Calculated properties

[r²SCAN] Fe2NiB (space group I-4), [100] axis strained by +4.5%, remaining dimensions unchanged: density of states within about 0.4 eV of the Fermi energy = 0.650 states/eV per atom, spin polarization near EF = -52.43 %, largest on-site spin moment = 2.869 μB, E_strained − E_unstrained = 17.75 meV per atom, tension-positive uniaxial stress = 12.08 GPa
[SG4] CdGeAs2 (space group Amm2), on the lattice of CdSiAs2: density of states within about 0.4 eV of the Fermi energy = 0.266 states/eV per atom
[HSE06] LaCe2Fe3Ge9 (space group Fmm2), (001) in-plane biaxial strain of +0.5%: density of states within about 0.4 eV of the Fermi energy = 0.441 states/eV per atom
[r²SCAN] Fe3Rh4Si (space group I4/mmm): density of states within about 0.4 eV of the Fermi energy = 0.598 states/eV per atom, largest on-site spin moment = 3.451 μB
[optPBE-vdW] cabriite (Pd2CuSn), at 4 GPa: density of states within about 0.4 eV of the Fermi energy = 0.476 states/eV per atom, relative enthalpy ΔH vs. the P4/mmm polymorph = 26.43 meV per atom
[SCAN+rVV10] Ca2CrP3 (space group P-1): density of states within about 0.4 eV of the Fermi energy = 0.384 states/eV per atom
[GGA-PBEsol] BaAu2VSe4 (space group I222), spins alternating (001) planes: density of states within about 0.4 eV of the Fermi energy = 0.364 states/eV per atom, largest on-site spin moment = 0.986 μB, total energy referenced to the ferromagnetically initialised calculation = 31.99 meV per V atom
[r²SCAN+SOC] W7Co6 (space group R-3m): density of states within about 0.4 eV of the Fermi energy = 0.815 states/eV per atom